First-principles data

[PBEsol] ordered Mg0.25Cd0.25Zn0.5O (Amm2): mean atomic volume = 13 Å3/atom